Calculated properties

Within DFT (r2SCAN), Se on Si's site next to interstitial H in diamond cubic Si [Fd-3m] (in its lowest form at each charge) is found to have an E(+/0) - E_VBM of 0.77 eV, a dε(+1/0)/dP, referenced to the VBM of -7 meV/GPa and a linear pressure coefficient of E_CBM − ε(+1/0) of -11 meV/GPa.
Beryllium substituting for zirconium in zircon-type ZrSiO₄ was studied in DD-RSH-CAM, where its E(3+/2+) - E_VBM equals 1.50 eV, its E_CBM - E(3+/2+) equals 6.50 eV, its E(2+/0) - E_VBM equals 2.15 eV and its E_CBM - E(2+/0) equals 5.85 eV.